{"compound": "tetragonal Ge₂Ni₂Zr", "space_group": "I4/mmm", "method": "BEEF-vdW", "calculated band gap [eV]": 0.00}
{"compound": "Zr6Mn7", "space_group": "R-3m", "system": "(10-11) surface, 12.5 Å film", "method": "HSE06", "calculated band gap [eV]": 0.00}
{"compound": "K4In4As3P", "space_group": "P1", "method": "HSE06", "calculated band gap [eV]": 0.90}
{"compound": "tetragonal Pb₂Ru", "space_group": "P4₂/mnm", "method": "HISS", "calculated band gap [eV]": 0.00}
{"compound": "orthorhombic Al₄AsGaSb₄", "space_group": "Imm2", "method": "PBEsol", "calculated band gap [eV]": 0.57}
{"compound": "monoclinic AgFe₂Pd₆", "space_group": "C2/m", "system": "(001) surface plane, film thickness 7.6 Å", "method": "HSE06", "calculated band gap [eV]": 0.00}
{"compound": "O₄SrW", "system": "slab model of the (010) surface, ~12 Å thick, indexed on the ordered crystal's axes", "method": "HISS", "calculated band gap [eV]": 6.17}
{"compound": "Cs5KH4F2", "space_group": "C2/m", "method": "DSH", "calculated band gap [eV]": 5.67}
{"compound": "orthorhombic LaSnZr₂", "space_group": "Cmcm", "system": "(001) surface plane, film thickness 8.8 Å", "method": "HSE06", "calculated band gap [eV]": 0.00}
{"compound": "monoclinic Al₄As₃InSb₂", "space_group": "C2", "system": "(100) surface plane, film thickness 14.1 Å", "method": "MVS", "calculated band gap [eV]": 0.92}
{"compound": "trigonal AlLa₂Pd₆", "space_group": "P-3m1", "system": "(10-10) surface plane, film thickness 5.0 Å", "method": "HSE06", "calculated band gap [eV]": 0.00}
{"compound": "tetragonal Ag₂AlBO₄", "space_group": "I-4", "system": "(100) surface plane, film thickness 9.6 Å", "method": "LDA", "calculated band gap [eV]": 0.90}
{"compound": "Pb2CdS3", "space_group": "Imm2", "method": "HISS", "calculated band gap [eV]": 1.57}
{"compound": "MgTi2Pt2", "space_group": "P4/mbm", "system": "(101) surface, 9.6 Å film", "method": "PBEsol", "calculated band gap [eV]": 0.00}
{"compound": "tetragonal La₃N₆Ta₂", "space_group": "I4/mmm", "system": "(101) surface plane, film thickness 7.9 Å", "method": "r²SCAN", "remark": "doubtful: the gap is so narrow that the bands may be crossed or inverted", "calculated band gap [eV]": 0.04}
{"compound": "Fe₅O₈", "system": "slab model of the (110) surface, about 10 Å thick, with sulfur in place of the outermost oxygen", "method": "HSE06", "remark": "doubtful: the run may have ended in a false, metastable or unconverged electronic or spin state", "calculated band gap [eV]": 0.42}
{"compound": "orthorhombic Ag₂GeS₂Te", "space_group": "Cmc2₁", "method": "CAM-B3LYP", "calculated band gap [eV]": 4.17}
{"compound": "orthorhombic Al₂Ga₂MgO₈Zn", "space_group": "Imm2", "method": "HSE06", "calculated band gap [eV]": 5.37}
{"compound": "BaZn2Al", "space_group": "R3m", "method": "sX-LDA", "calculated band gap [eV]": 0.00}
{"compound": "cubic InLaMgSr", "space_group": "F-43m", "system": "(110) surface plane, film thickness 14.0 Å", "method": "PBEsol", "calculated band gap [eV]": 0.00}
{"compound": "tetragonal Ba₃O₇Ti₂", "space_group": "I4/mmm", "method": "r²SCAN", "calculated band gap [eV]": 2.32}
{"compound": "tetragonal Cu₄Ge", "space_group": "I4/m", "method": "r²SCAN", "calculated band gap [eV]": 0.00}
{"compound": "orthorhombic AgIr₄Rh₂", "space_group": "Amm2", "method": "r2SCAN+SOC", "calculated band gap [eV]": 0.00}
{"compound": "rhombohedral Co₂CuNi", "space_group": "R3m", "system": "(11-20) surface plane, film thickness 7.4 Å", "method": "HSE06", "calculated band gap [eV]": 0.00}